crystal	symmetry	functional	ΔEf [eV per atom]
Mg₂YNbO₆	R3, no. 146	PBEsol	-2.99